DFT results

crystal & symmetry & system & functional & no. of unpaired e⁻ (charge +1) & no. of unpaired e⁻ (charge 0) & no. of unpaired e⁻ (charge -1) \\
\hline
Er2HfS5 & Pnma & N on S's site, site 8d at 0.1 0.04 0.66 & r2SCAN with HSE06 band edges & 0.00 & 1 & 0.00 \\
As2SeS2 & P21/c & Ge on As's site, site 4e at 0.29 0.67 0.98 & r2SCAN+rVV10 with HSE06 band edges & 0.00 & 1 & 0.00 \\